We ran binary-encounter-Bethe (BEB) theory on G0W0 levels//ωB97X-D3(BJ) on gaseous HfPhCl3 (name: trichloro(phenyl)hafnium) (remark: not checked against measurements) and found that its total electron-impact ionization cross section at 10 eV is 0.142 Å², its total electron-impact ionization cross section at 12 eV is 0.974 Å², its total electron-impact ionization cross section at 15 eV is 4.47 Å², its total electron-impact ionization cross section at 20 eV is 11.1 Å², its total electron-impact ionization cross section at 30 eV is 20.0 Å² and its total electron-impact ionization cross section at 50 eV is 26.9 Å². When Si on Al's site next to Zr on Al's site in alpha-Al2O3 (R-3c) (charge +1, spin 1/2, about C1 symmetry, nucleus: Zr with 6 O at 1.99 to 2.19 Å, part of the defect and with the most spin) is calculated with DD-PBE0 on HSE06 geometries (remark: hardly checked against measurements for such a metal; this charge is never the stable one; the orbital term is left out, and may be large; the isotropic part lacks core polarization), the axial hyperfine parameter b of ⁹¹Zr (defined by A∥ = a + 2b) is 26.7 MHz. We ran ωB97X-D3(BJ) on the gas-phase adduct of W(OH)2Br3 with H2O preceding protonolysis to W(OH)3Br2 and HBr (in the doublet electronic state) and found that its d(H–Br) for the bond formed by the reaction is 2.78 angstrom and its H-Br Mayer bond order (bond formed by the reaction) is 0.03. When SiHMe3 adsorbed on hydroxylated wurtzite ZnO(0001), with 5.6 bridging OH per nm² (coverage 0.92 per nm², reacted: split into SiC3H9 (on O) and H (on Zn), 1 Si-H bond opened) is calculated with ωB97M-V//r2SCAN+rVV10 (remark: not checked against measurements; the slab has an unscreened polarization field; other products may be lower), the E_ads for reactive adsorption from the gas phase (negative if exothermic) is -1.51 eV.